Simulation summary

MnPd₁₁ (Immm, orthorhombic), +1.6% biaxial strain in the (001) plane; PBEsol (remark: not the ground state); average volume per atom: 14.6 Å³/atom
Na₄LiI₅ (R3̄m, rhombohedral); SevenNet-0 (machine-learned potential); average volume per atom: 33.1 Å³/atom
BaCaTaNbO6 (F-43m), +2% uniaxial strain along [001]; r2SCAN; average volume per atom: 13.4 Å³/atom
Mg₂Sc₂Pt₃ (R3̄m, rhombohedral), +1.5% biaxial strain in the (0001) plane; PBEsol; average volume per atom: 18.5 Å³/atom
Mg3SiO (Imma); PBEsol; average volume per atom: 14.7 Å³/atom
MgHg₂ZnSe₄ (R3m, rhombohedral); PET-OMat-S (machine-learned potential); average volume per atom: 27.9 Å³/atom
Pb2H7NS (Cc); r2SCAN+rVV10; average volume per atom: 14.5 Å³/atom
Sn₃GeSe₈ (P3̄m1, trigonal); LDA; average volume per atom: 24.1 Å³/atom
Pt2AgCu2 (I4mm); EAM (force field); average volume per atom: 14.0 Å³/atom
sodium aluminum double tungstate (P3̄m1, trigonal); MACE-MPA-0 (machine-learned potential); average volume per atom: 15.3 Å³/atom
HfTiS₄ (C2/m, monoclinic); r2SCAN+D3(BJ); average volume per atom: 20.6 Å³/atom
Ru₄CuAl₅ (P4/mmm, tetragonal); PBEsol; average volume per atom: 13.2 Å³/atom
Tl2PbBr4 (C2/m), -1.2% uniaxial strain along [100]; PET-OMAD-S (machine-learned potential); average volume per atom: 34.8 Å³/atom
NiCuSn (Imma, orthorhombic), at 4.5 GPa; PBEsol; average volume per atom: 13.8 Å³/atom
Fe4Rh (I4/m); PET-OMat-S (machine-learned potential); average volume per atom: 12.4 Å³/atom
CuCo₂IO₆ (R3, rhombohedral); r2SCAN; average volume per atom: 10.8 Å³/atom